DFT results

## orthorhombic Ga₃PAsSb (Imm2, No. 44)
PET-OMat-S+D3(BJ) (machine-learned potential) results
atomic volume: 23.8 Å3/atom

## tetragonal NaBiS₂ (sodium bismuth sulfide) (P4/mmm, No. 123), at p = 1 GPa
DFT-LDA results
atomic volume: 21.7 Å3/atom

## Hg5Se4Te (I-4m2)
optB88-vdW results
atomic volume: 32.4 Å3/atom

## orthorhombic HfZrTi₂O₈ (C222, No. 21), -1.5% axial strain in the [010] direction
r²SCAN results
atomic volume: 12.7 Å3/atom

## orthorhombic GaAl₂As₃ (Imm2, No. 44), (001) plane strained biaxially by +2%
GFN1-xTB (tight binding) results
atomic volume: 22.8 Å3/atom

## ZnCdO2 (P4/mmm)
rSCAN results
atomic volume: 11.7 Å3/atom

## rhombohedral NaCu₃O₂ (R-3m, No. 166)
GGA-PBEsol results
atomic volume: 14.3 Å3/atom

## orthorhombic SrGa₂Se₄ (strontium selenogallate) (Cccm, No. 66)
r²SCAN results
atomic volume: 27.2 Å3/atom